r2SCAN with spin-orbit coupling in second variation predicts that L10 CoNi [P4/mmm] has an orbital magnetic moment of the most magnetic atom (r2SCAN) of 0.073 μ_B. r2SCAN with spin-orbit coupling in second variation gives trigonal MgMn2I6 [P-31m] an orbital magnetic moment of the most magnetic atom (r2SCAN) of 0.017 μ_B. r2SCAN with spin-orbit coupling in second variation predicts that hexagonal Hf3V2Ge3 [P63/mcm] has an orbital magnetic moment of the most magnetic atom (r2SCAN) of -0.038 μ_B. r2SCAN with spin-orbit coupling in second variation predicts that tetragonal NaFe4B4 [P42/n] has an orbital magnetic moment of the most magnetic atom (r2SCAN) of 0.030 μ_B. r2SCAN with spin-orbit coupling in second variation gives tetragonal CoRh [P4/mmm] an orbital magnetic moment of the most magnetic atom (r2SCAN) of 0.082 μ_B. r2SCAN with spin-orbit coupling in second variation predicts that orthorhombic YMnSi [Pnma] has an orbital magnetic moment of the most magnetic atom (r2SCAN) of 0.002 μ_B. r2SCAN with spin-orbit coupling in second variation predicts that rhombohedral Y2Mn2Co15 [R-3m] has an orbital magnetic moment of the most magnetic atom (r2SCAN) of 0.014 μ_B. r2SCAN with spin-orbit coupling in second variation gives tetragonal CaFeC [P4/nmm] an orbital magnetic moment of the most magnetic atom (r2SCAN) of 0.032 μ_B. r2SCAN with spin-orbit coupling in second variation gives rhombohedral Cr3Se8 [R-3] an orbital magnetic moment of the most magnetic atom (r2SCAN) of -0.010 μ_B. r2SCAN with spin-orbit coupling in second variation gives hexagonal Mn3Fe2Ge3 [P63/mcm] an orbital magnetic moment of the most magnetic atom (r2SCAN) of 0.014 μ_B. r2SCAN with spin-orbit coupling in second variation predicts that Sc5MgCo4 [P4/mmm] has an orbital magnetic moment of the most magnetic atom (r2SCAN) of 0.042 μ_B.